Simulation summary

mBJ gives potassium metaantimonate (KSbO₃) (R-3, #148) an electron effective mass of 0.67 m_0. WC gives the (100) surface of Cs4PF (Pmn21) (8.5 Å film) (remark: doubtful) a workfunction of 0.80 eV. MACE-MPA-0 (machine-learned potential) gives Ti₃CN₂ (Immm, #71) a formation enthalpy of -1.52 eV atom⁻¹. LDA (VWN) predicts that FeTeS (Pmn2₁, #31) (remark: doubtful: it includes the strain energy of another functional's geometry) has a mixing energy relative to FeTe₂ and FeS₂ in the Pnnm structure of 95.67 meV per atom. LDA predicts that the (001) surface plane of titanium(II) selenide (TiSe) (Pnma, #62) (15.7 Å slab) (remark: doubtful: it includes the strain energy of another functional's geometry) has a surface formation energy of 1.45 J m⁻². SevenNet-l3i5 (machine-learned potential) predicts that a W₂MoCrN₄(010) slab (Cm, #8) (7.1 Å slab) has a surface formation energy of 1.84 J m⁻². PBE gives a Ni₃Bi₄(001) slab (C2/m, #12) (16.6 Å slab) an average nearest-neighbor distance of 2.678 Å, an extent of the slab's atomic coordinates along the surface normal of 14.62 Å and a shortest interatomic distance d_min of 2.541 Å. AM05 gives Al-site Sn (Sn(Al)) (site 1 of 2) in InAl₂As₃ (P3m1, #156) (-1% equibiaxial strain in (0001) ∥ cubic {111}, replacing 1 in every 8) (remark: doubtful) a total magnetic moment per cell of 0.241 μB and a maximum atom-resolved spin moment of 0.046 μB. HSE06@PBE predicts that a CsInI₂(10-10) slab (P-3m1, #164) (13.4 Å slab) has a calculated band gap of 3.12 eV. PBE gives As substituting for O (next to 3 Cd and 1 Zn) in CdZnO2 (R3m) (1 in 14) a total magnetic moment per cell of 1.074 μB and a maximum atom-resolved spin moment of 0.291 μB. r²SCAN+SOC predicts that W₃Ge₂Si₄ (C2/m, #12) (remark: doubtful) has a DOS within ~0.2 eV of EF of 0.094 states/eV per atom. PW91 gives a RbKCu₂O₄(010) slab (Amm2, #38) (11.7 Å slab) an electron affinity of 3.45 eV. PBEsol predicts that Ge-site As (As(Ge)) in Sn₅Ge₃ (P-43m, #215) (1-in-12 replacement) (remark: doubtful) has an energy of substitution of 0.10 eV. PET-MAD-S 1.6 (machine-learned potential) predicts that Zn₂C (P4₂/mnm, #136) (remark: without LO-TO splitting) has a highest Γ-point phonon frequency of 598 cm⁻¹. PBEsol predicts that a sheet of HfTe2 (P-3m1) (5 layers) has a calculated band gap of 0.00 eV. PET-OMat-S (machine-learned potential) gives InGa₃C₃ (P-6m2, #187) (remark: without LO-TO splitting) a highest Γ-point phonon frequency of 608 cm⁻¹.